First-principles data

When MgGa2GeN4 (#82) is calculated with GIPAW in r2SCAN-L, on the structure from r2SCAN, the shift of ²⁵Mg is 76.7 ppm.